{"formula": "initial complex of Mo(CH₂CHCH₂)₄ with AlH₃ on the gas-phase ligand-exchange pathway to MoH(CH₂CHCH₂)₃ + AlH₂(CH₂CHCH₂)", "case": "singlet spin state", "xc": "PW6B95-D3(BJ)//ωB97X-D3(BJ)", "remark": "not checked against measurements", "enthalpy at 298 K relative to the separated reactants [kJ/mol]": -41.6}
{"formula": "Al–Cl bond cleavage in surface-bound Al(N(CH₃)₂)2Cl, giving adsorbed Al(N(CH₃)₂)2 and adsorbed Cl, on Al-terminated D023 ZrAl₃(110)", "xc": "r2SCAN+rVV10//rev-vdW-DF2", "remark": "the same calculation in rev-vdW-DF2 missed its lab check", "activation barrier from the adsorbed reactant [eV]": 0.35, "energy of the transition state relative to the gas-phase reactant [eV]": -2.84}
{"formula": "La₂Si₂O₇ in non-crystalline form", "case": "reaction Si-O + H2 → Si-H + H-O of one molecule with one Si-O bond, at one 1.63 Å bond of the attacked SiO4 unit, selected for low transition-state energy, the leaving O bound to 1 Si and 2 La at 99° and 124° from the bond", "xc": "transition-state theory on r2SCAN+rVV10", "remark": "not checked against measurements; a learned potential made the glass; other bonds change too; the highest of 2 saddles; includes the molecule's move from another atom, where it may react more easily; rough, as the saddle's unstable mode wasn't resolved; a higher saddle may lie on the way; no tunnelling or back reaction", "log10 of the prefactor in s⁻¹ (including the zero-point term, 25 °C)": 12.2, "log10 of the prefactor in s⁻¹ (including the zero-point term, 400 °C)": 12.2, "log10 of the prefactor in s⁻¹ (including the zero-point term, 900 °C)": 12.2}
{"formula": "amorphous InGaZnO₄ generated with a cooling rate of 270 K/ps", "case": "O atom (neighbours In at 2.03 Å (which has 5 O), In at 2.07 Å (5 O), In at 2.10 Å (6 O); 2.58 Å from the defect) at an O vacancy with one H 4.6 Å away (charge +1; as H on metal; the missing O was bonded to 1 In and 3 Zn; the metals nearest to the vacant site are Zn at 1.9 Å, Zn at 2.3 Å, In at 2.6 Å, Zn at 2.9 Å and Ga at 3.2 Å)", "xc": "r2SCAN ΔSCF", "remark": "not checked against measurements; a learned potential made the glass; includes a lasting rearrangement of the glass; without the cell's charged background, about 0.2 eV higher per unit of positive charge", "core-level O 1s binding-energy shift (relative to its element's mean in the defect-free film) [eV]": -0.68}
{"formula": "rhombohedral bismuth triselenide", "case": "Gd at the Bi position", "xc": "HSE06", "distance from the Gd atom to its nearest neighbour, Se (charge 0) [Å]": 2.88, "displacement of the Gd atom from the lattice site (charge 0) [Å]": 0.12}
{"formula": "GaN(000-1) with adsorbed H", "case": "reaction SiH2(g) + H* → SiH3* (insertion in a surface bond) at a surface N atom, H coverage of 3/4 monolayer, surface supercell of 1.05 nm²", "xc": "r2SCAN+rVV10", "zero-point correction to the activation barrier (from the adsorbed state) [eV]": -0.16}
{"formula": "(101)-oriented alpha-cristobalite SiO₂ with a silanol number of 4.9 OH/nm2 (all single silanols)", "case": "reaction O-H* + Ti(NEtMe)4 → O-Ti(NEtMe)3* + HNEtMe (first ligand exchange), cell area 1.63 nm²", "xc": "r2SCAN+rVV10", "remark": "the saddle covers only a later part of the step", "H-N distance at the transition state (a bond that the reaction forms) [Å]": 1.04, "Ti-O distance at the transition state (a bond that the reaction forms) [Å]": 2.79, "O-H distance at the transition state (a bond that the reaction breaks) [Å]": 1.70, "Ti-N distance at the transition state (a bond that the reaction breaks) [Å]": 2.19}
{"formula": "4H-silicon carbide", "sg": "P6₃mc", "case": "C–Ga complex (C_Si–Ga_Si), energetically preferred configuration in each charge state", "xc": "DD-r2SCAN", "remark": "not checked against measurements", "lowest principal value of the elastic dipole (positive if it expands the crystal) (charge 0) [eV]": -12.8, "middle principal value of the elastic dipole (positive if it expands the crystal) (charge 0) [eV]": -5.9, "highest principal value of the elastic dipole (positive if it expands the crystal) (charge 0) [eV]": -5.4}
{"formula": "dissociation of adsorbed MoOCl₄ into adsorbed MoCl₄ and O on the Cl-covered, Si-terminated Mo₃Si(110) surface (7.4 Cl nm⁻²)", "case": "supercell area of 1.35 nm²", "xc": "rev-vdW-DF2", "remark": "the layer rearranges into a higher form than its reference, and a lower one may exist", "Mo-O distance in the transition state (breaking bond) [Å]": 2.77, "magnitude of the transition state's imaginary frequency (rigid slab) [cm-1]": 168, "net Bader charge on the adsorbate in the transition state [e]": -2.17, "zero-point correction to the forward barrier [eV]": 0.01}
{"formula": "vanadium aluminum carbide", "sg": "P6₃/mmc", "case": "Reᵢ migration", "xc": "r2SCAN", "magnetic moment of Re (at the transition state) [μB]": 0, "relaxation volume (at the transition state) [Å³]": 19.6, "shortest Re-Al distance (at the transition state) [Å]": 2.30, "shortest Re-V distance (at the transition state) [Å]": 2.44}
{"formula": "Si/Ti-terminated TiSi(210) with one outermost Si atom replaced by Mo", "case": "lattice constants b < c < a", "xc": "BEEF-vdW on rescaled rev-vdW-DF2 geometries", "remark": "the same calculation in rev-vdW-DF2 missed its lab check on pure metals", "substitution energy (Mo taken from solid Mo, Si returned to solid Si) [eV]": 2.73, "segregation energy (from the like site 5.0 Å deep, negative if this site is favored) [eV]": -0.09}
{"formula": "amorphous In-Ga-Zn-O (In:Ga:Zn = 10:1:1)", "case": "metal atom (of those within 4 Å) whose 1s level changes most at interstitial H (charge +1)", "xc": "HSE06 ΔSCF on r2SCAN geometries", "remark": "not checked against measurements; a learned potential made the glass; without the cell's charged background, about 0.2 eV higher per unit of positive charge; some sites aren't minima in HSE06; some sites include a lasting rearrangement of the glass", "core-level In 3d binding-energy shift (relative to its element's mean in the defect-free film, mean over 22 sites where that is In) [eV]": 0.10, "core-level In 3d binding-energy shift (relative to its element's mean in the defect-free film, lowest of 22 sites where that is In) [eV]": -0.37, "core-level In 3d binding-energy shift (relative to its element's mean in the defect-free film, highest of 22 sites where that is In) [eV]": 0.62, "core-level In 3d binding-energy shift (relative to its element's mean in the defect-free film, mean over the 8 sites where it's bonded to 5 O) [eV]": 0.21, "core-level In 3d binding-energy shift (relative to its element's mean in the defect-free film, mean over the 13 sites where it's bonded to 6 O) [eV]": 0.02}